formula & case & functional & remark & result \\
\hline
a-HfO$_2$ (6.7 OH/nm²) & reaction [C4H7O2]* + Hf(NMe2)4 → NMe2* + [C4H7O2]Hf(NMe2)3* (Hf(NMe2)4 = tetrakis(dimethylamido)hafnium) at a full inhibitor layer of butanoic acid (bound by nPrCOOH + OH* → C4H7O2* + H2O; 5.0 per nm²), less one molecule per cell,, simulation cell cross-section 1.19 nm² & ωB97M-V//r2SCAN+rVV10 & not checked against measurements; a higher saddle may lie on the way; from a constrained structure, not a true saddle; one patch of a glass that a learned potential made & transition-state energy (relative to the separated reactants) 2.02 eV; activation barrier (from the adsorbed state) 3.02 eV \\
clean (100)-oriented TiN surface & reaction [C7H8N]* + MoO2Cl2 → Cl* + [C7H8N]MoO2Cl at a full inhibitor layer of p-toluidine (bound by toluidine → C7H8N* + ½ H2; 5.6 per nm²), less one molecule per cell,, simulation cell cross-section 1.78 nm² & optB88-vdW//r2SCAN+rVV10 & not checked against measurements; in the adsorbed product the ligand only bridges to the surface & reaction energy (from the separated reactants to the adsorbed products) -1.14 eV \\
clean W(110) & tetrakis(dimethylamido)hafnium adsorbed on a full inhibitor layer of tris(dimethylamino)(methyl)silane (bound by SiMe(NMe2)3 → SiC5H15N2* + C2H6N*; 1.3 per nm²), less one molecule per cell,, simulation cell cross-section 1.48 nm² & rev-vdW-DF2//r2SCAN+rVV10 & not checked against measurements & molecular adsorption energy (negative if bound) -1.65 eV \\
a-SiO$_2$ (4.1 OH/nm²) & reaction [C8H17O3P]H* + Hf(NMe2)4 → [C8H17O3P]Hf(NMe2)3* + HNMe2 (Hf(NMe2)4 = tetrakis(dimethylamido)hafnium) at a full inhibitor layer of octylphosphonic acid (bound by OctPO3H2 + OH* → PC8H18O3* + H2O; 4.1 per nm²), less one molecule per cell,, A = 1.45 nm², P = 10 Pa & transition-state theory on HSE06-D3(BJ)//r2SCAN+rVV10 & not checked against measurements; a higher saddle may lie on the way; an unconfirmed saddle; one patch of a glass that a learned potential made; the reference layer relaxed to a lower form; the separated products may be too high; the slab has a lower form; with estimated vibrations & log10 of the net rate per site in s⁻¹, ignoring competing reactions (150 °C) 0.4; log10 of the net rate per site in s⁻¹, ignoring competing reactions (250 °C) -0.3; log10 of the net rate per site in s⁻¹, ignoring competing reactions (350 °C) -0.7 \\